DFT results

rev-vdW-DF2 run on MgCu2ZnO4 (Pmm2, #25) finished: formation energy per atom = -1.2 eV per atom
DFT-PBEsol run on HfZrZn2Ga4 (I4/mmm, #139), +0.5% biaxial strain in the (110) plane finished: atomic volume = 16 A^3/atom
DFT-r2SCAN run on Pb2CN2Cl2 (C2/m, #12) finished: polycrystalline transverse sound velocity = 1.610 km/s, θD from elastic constants = 193.4 K
DFT-HSE06 run on KLiVF6 (P312, #149) finished: calculated energy band gap = 3.2 eV
DFT (LDA) run on Sr4Se3 (R-3m, #166) finished: mean density of states in a window of roughly ±0.2 eV centred on EF = 0.240 states/eV per atom
DFT (LDA) run on ScTi2B6 (P6/mmm, #191) (remark: doubtful: it includes the strain energy of another functional's geometry) finished: formation energy per atom = -1.1 eV per atom
DFT-PBEsol run on defect chalcopyrite CoGa2S4, spins parallel finished: total magnetic moment per atom = 0.4 μ_B/atom
rev-vdW-DF2 run on C2H7N3O2 (P-1) finished: electron band mass = 3.57 m₀